[DSH] Rb2Hg3Ti2S8 (space group P-1), on the lattice of Rb2Hg3Sn2S8: calculated band gap = 3.71 eV
[r2SCAN+SOC] HfTi3N2 (space group P4mm), +1.5% uniaxial strain along [001]: volume = 13.1 Å³/atom
[GGA-PBEsol] CoNiAl2 (space group Fm-3m) (remark: doubtful): mean Fermi velocity = 3.779 10⁵ m/s
[r2SCAN meta-GGA] ordered Hf0.5Zr0.5Ni4As2 (space group Cmmm): formation energy = -0.56 eV/atom
[r2SCAN+D3(BJ)] AgAuBr4 (space group C2/m) (remark: doubtful: the gap is so narrow that the bands may be inverted): electron effective mass = 0.71 m_e
[optB86b-vdW] FePd6Ni (space group P4/mmm): density of states within about 0.2 eV of the Fermi level = 1.282 states/eV per atom, spin polarisation near the Fermi level = -46.14 %, largest spin moment on one atom = 3.188 μB
[GGA-PBEsol] KHgN3O6 (space group R3): static dielectric constant = 9.8
[GGA-PBEsol] Mg5CuNi2O8 (space group P4/mmm): magnetic moment = 0.12 μB/atom